Q: What does r2SCAN+U+rVV10 give for Co(H3PO4)2(H2PO4)2 [P-1, No. 2]?
A: The site moments (Co) is 2.65 μB.